Simulation summary

Task: estimate the DD-PBE0 result for a self-trapped-hole peroxide center with net charge +2 in amorphous In-Zn mixed oxide ([In]:[Zn] = 1:1) (on atoms within a few Å of an O site at the top of the valence band, originally bonded to Zn at 2.00 Å, In at 2.09 Å, Zn at 2.09 Å, In at 2.17 Å, Fermi level at the conduction band minimum, against the perfect film) (remark: a learned potential made the glass; not checked against measurements, and a related check on crystals missed; one site in one model).
Answer: formation energy (charge +2) 2.41 eV

Q: What does HSE06 + Boltzmann transport with a constant mean free path give for NiRhAs (P4/nmm, #129) (r2SCAN structure) (remark: the same calculation in r2SCAN missed its lab check)?
A: The ordinary weak-field Hall coefficient at 295 K (negative if electron-like) (field along a) is -5.06 ×10⁻¹⁰ m³/C, the ordinary weak-field Hall coefficient at 295 K (negative if electron-like) (field along c) is 0.658 ×10⁻¹⁰ m³/C and the ordinary weak-field Hall coefficient at 295 K (negative if electron-like) (averaged over directions) is -3.16 ×10⁻¹⁰ m³/C.

Task: estimate the rev-vdW-DF2 result for CoF* → Co* + F* on CoSi(100) (Co/Si termination) (remark: this method puts whole depositions too far uphill).
Answer: reaction energy (each species adsorbed separately) 0.00 eV

Q: What does r²SCAN+rVV10 give for the reaction Si-O + HBr → Si-Br + H-O of one molecule with one Si-O bond in SiO<sub>2</sub> glass (at one 1.64 Å bond picked for a low transition state, with the attacked Si bonded to 4 O, and the leaving O to 2 Si at an angle of 128° to the bond) (remark: not checked against measurements; a learned potential made the glass)?
A: The energy of the molecule beside the bond before it reacts (relative to the free gas and the empty glass) is -0.34 eV.